Computed values

| Compound | Space group | Case | Method | Remark | Result |
|---|---|---|---|---|---|
| 6-atom indium cluster on the (111) surface of aluminum | - | lowest form found, unreacted with the surface | RPBE | the same calculation in r2SCAN+rVV10 missed its lab check; a larger cell may hold a lower, longer shape; a cluster changed between flat and heaped in this method | energy per atom to break the cluster up completely into isolated adatoms on the surface 0.13 eV; reaction energy for cluster(N) → cluster(N−1) + isolated adatom, all adsorbed 0.18 eV; binding energy per atom relative to free atoms (positive = bound) 2.04 eV; energy to split into supported clusters of 4 and 2 atoms 0.22 eV; energy to split into supported clusters of 3 and 3 atoms 0.24 eV |
| silicon | #227 | in compression along [111], other stresses relaxed | r²SCAN | - | strain perpendicular to both the compression axis and [1$\bar{1}$0] at 12% axial shortening 2.5 %; strain perpendicular to both the compression axis and [1$\bar{1}$0] at 14% axial shortening 2.9 %; strain perpendicular to both the compression axis and [1$\bar{1}$0] at 16% axial shortening 3.4 %; strain perpendicular to both the compression axis and [1$\bar{1}$0] at 18% axial shortening 3.8 %; strain perpendicular to both the compression axis and [1$\bar{1}$0] at 19.4% axial shortening 4.2 %; strain perpendicular to both the compression axis and [1$\bar{1}$0] at 20% axial shortening 4.4 % |
| titanium nitride | #225 | free-standing (111) slab, 1.1 nm thick,, 9 atomic layers, both faces Ti-terminated | RPBE on rescaled r²SCAN geometries | - | largest atomic moment, m$_{max}$ 0.50 μ_B; minimum local magnetic moment (negative if antiparallel to the largest) -0.09 μ_B; net total of the atom-resolved magnetic moments (9-atom cell) 0.99 μ_B |
| CH$_{2}$CO(ads) → CH$_{2}$C(ads) + O(ads) on the Ru(10$\bar{1}$5) surface | - | - | harmonic transition-state theory on r²SCAN+rVV10//rev-vdW-DF2 | the same calculation in rev-vdW-DF2 missed its lab check on barriers | log10 k$_{f}$(200 °C) in s⁻¹ 8.5; log10 k$_{f}$(300 °C) in s⁻¹ 9.3; log10 k$_{f}$(400 °C) in s⁻¹ 9.9; log10 of the reverse rate constant in s⁻¹ at 300 °C, per site at unit coverages -2.0; log10 of the reactive sticking coefficient at 300 °C 0.0 |
| a-InGaZnO$_{4}$ (low density, 4.75 g/cc) | - | Zn atom (bonded to 4 O; 2.49 Å from the defect) at interstitial H (charge -1; as a hydroxyl; nearest metals Zn at 2.5 Å, In at 2.7 Å, In at 2.7 Å, Ga at 2.9 Å and Ga at 3.6 Å) | LAK on r²SCAN geometries | such values missed their lab check; a learned potential made the glass; it may ionize in a larger cell; metals trap two of the electrons, and in HSE06 such forms are almost never as stable as charge +1 | C_Q (e²qQ/h) of ⁶⁷Zn 28.5 MHz |
| free-standing ZrO$_{2}$ slab (parent phase: non-polar orthorhombic Pbcn, orientation: (100), cation layers: 6) | - | indexed on a 5.0 × 5.6 × 5.2 Å cell, in-plane lattice relaxed, with areas as cut, bare | r²SCAN+rVV10 | not checked against measurements | parent-crystal ΔE vs. bulk monoclinic (P21/c) 142.5 meV per cation |
| CH$_{3}$CCHCCH$_{2}$(ads) → CH$_{3}$CCHCCH(ads) + H(ads) on NiSi(111) with mixed Ni/Si termination | - | - | harmonic transition-state theory on RPBE//rev-vdW-DF2 | - | log10 k$_{f}$(200 °C) in s⁻¹ 4.7; log10 k$_{f}$(300 °C) in s⁻¹ 6.3; log10 k$_{f}$(400 °C) in s⁻¹ 7.4; log10 of the reverse rate constant in s⁻¹ at 300 °C, per site at unit coverages 4.5 |
| AlFI$_{3}$(ads) → AlI$_{3}$(ads) + F(ads) on Al-terminated γ-TiAl(110) | - | - | harmonic transition-state theory on optB88-vdW//rev-vdW-DF2 | the same calculation in rev-vdW-DF2 missed its lab check on barriers; the path may rise further; only an estimate, as no saddle converged; a reactant or product has no intact minimum; further bonds break past the saddle | log10 k$_{f}$(200 °C) in s⁻¹ 3.0; log10 k$_{f}$(300 °C) in s⁻¹ 4.7; log10 k$_{f}$(400 °C) in s⁻¹ 5.9 |